DFT results

the aqueous oxidation of the Ge-H bond of GeH(SiH3)F-H (a cluster model of SiGe) by H2O2, 3 further explicit waters, etchant at 1 mol/L, an alternative to the lowest path found, one-step oxidation
functional: PBE0-D3(BJ)/SMD//B3LYP-D4
remark: this method missed its lab check; ωB97M-V's barriers for Ge and SiGe are far above those from measured etch rates
Gibbs free energy barrier at 25 °C (largest rise from the reactants or any preceding minimum): 134.6 kJ mol⁻¹